1. PdF4 [Fdd2]: r2SCAN+rVV10 shear modulus 24 GPa, Young modulus 62 GPa